With r²SCAN on HSE06 geometries, we obtain for the Sc-Zr pair (Sc_Al–Zr_Al) in wurtzite AlN (P63mc) (charge -1, spin 1, about Cs symmetry, nucleus: Al with 4 N at 1.87 to 1.88 Å, 2.89 Å from the atom with the most spin, mean of 2 alike) an e²qQ/h of ²⁷Al of -2.93 MHz and a site spin magnetisation (Voronoi-cell integration) of 0.055 electrons.
Calculations on the Cl-Mg pair (Cl_O–Mg_Al) in sapphire (Al2O3) (charge +1, spin 1/2, about C1 symmetry, nucleus: Al with 6 O at 1.82 to 2.03 Å, 1.86 Å from the atom with the most spin) with HSE (remark: this charge is never the stable one) yield an e²qQ/h of ²⁷Al of -3.20 MHz, an asymmetry parameter of the electric-field-gradient (EFG) tensor of 0.89, a site spin magnetisation (Voronoi-cell integration) of -0.009 electrons, a l = 0 projected spin population in the atom's PAW sphere of -0.003 electrons, an integrated p spin density inside the atomic PAW sphere of -0.005 electrons and an integrated d spin density inside the atomic PAW sphere of -0.002 electrons.